1. wurtzite ZnO with Na on 25% of the cation sites and Ga on 25% of the cation sites, stress-free, one quasi-random Zn24Na12Ga12O48 cell: r2SCAN meta-GGA (remark: not checked against measurements; the gap is narrow, which makes responses unsure) ε⊥(0) relative to c at fixed strain 9.09, static k value along c at fixed strain 9.29
2. Zn/Hf co-substituted wurtzite AlN with cation-site fractions of 8.33% Zn and 8.33% Hf, film orientation (0001), -1% biaxial strain, Al₄₀Zn₄Hf₄N₄₈ simulation cell, one quasi-random structure: r²SCAN+rVV10 (remark: not checked against measurements) ε⊥(0) relative to c at fixed strain 8.41, static k value along c at fixed strain 11.05
3. wurtzite AlN with Si on 6.25% of the cation sites and compensating vacancies on 2.08% of the cation sites, stress-free, one quasi-random Al44Si3N48 cell: DFT (PBEsol) ε⊥(0) relative to c at fixed strain 8.45, static k value along c at fixed strain 10.00
4. wurtzite AlN with Zn on 25% of the cation sites and Si on 25% of the cation sites, stress-free, one quasi-random Al24Zn12Si12N48 cell: DFT (PBEsol) ε⊥(0) relative to c at fixed strain 9.49, static k value along c at fixed strain 10.54
5. wurtzite AlN doped with 8.33% B on the cation sites, fully relaxed Al₄₄B₄N₄₈ supercell, one special quasi-random structure: DFT (PBEsol) ε⊥(0) relative to c at fixed strain 8.59, static k value along c at fixed strain 10.18
6. Mg/Ti co-substituted wurtzite GaN with cation-site fractions of 25% Mg and 25% Ti, fully relaxed Ga₂₄Mg₁₂Ti₁₂N₄₈ supercell, one special quasi-random structure: r2SCAN meta-GGA (remark: not checked against measurements) ε⊥(0) relative to c at fixed strain 11.07, static k value along c at fixed strain 12.84
7. Ca/Ta co-substituted wurtzite AlN with cation-site fractions of 4.17% Ca and 2.08% Ta, fully relaxed Al₄₅Ca₂TaN₄₈ supercell, one special quasi-random structure: r2SCAN meta-GGA ε⊥(0) relative to c at fixed strain 8.18, static k value along c at fixed strain 9.83
8. Mg/Hf co-substituted wurtzite GaN with cation-site fractions of 8.33% Mg and 8.33% Hf, film orientation (0001), 0% biaxial strain, Ga₄₀Mg₄Hf₄N₄₈ simulation cell, one quasi-random structure: DFT (PBEsol) (remark: not checked against measurements) ε⊥(0) relative to c at fixed strain 10.48, static k value along c at fixed strain 12.68